DFT results

We ran PET-MAD-S 1.6 (machine-learned potential) on Pb2HgSr4 in R-3m, #166 and found that its incompressibility is 27 GPa. We ran PET-OMAD-S (machine-learned potential) on Sr4CaS5 in I4/mmm and found that its incompressibility is 53 GPa. When B3AlNAs3 in Amm2 is calculated with GFN1-xTB (tight binding), the incompressibility is 141 GPa. We ran PET-OMat-S (machine-learned potential) on Ga8NiCo3Ba4 in Cm, #8 and found that its incompressibility is 51 GPa. We ran GGA-PBEsol on Lu3Y2LaN6 in C2/m, #12 and found that its incompressibility is 167 GPa. When Y4N2Te3 in C2/m, #12 is calculated with PET-MAD-S 1.6 (machine-learned potential), the incompressibility is 56 GPa. When SrAs2Se4 in P1, #1 is calculated with r²SCAN, the incompressibility is 19 GPa. We ran HSE on Cs2AsPS6 in Imm2, #44 and found that its incompressibility is 7 GPa. We ran MACE-MPA-0+D3(BJ) (machine-learned potential) on CaOBr in C2/m, #12 and found that its incompressibility is 21 GPa. We ran MACE-MPA-0 (machine-learned potential) on Ga9CdZn2La3 in F222, #22 and found that its incompressibility is 67 GPa. When Al2In3As3Sb2 in Imm2, #44 is calculated with PET-MAD-S 1.6+D3(BJ) (machine-learned potential), the incompressibility is 56 GPa. When CdCsAs in P4/nmm, #129 is calculated with PET-OMAD-S (machine-learned potential), the incompressibility is 20 GPa.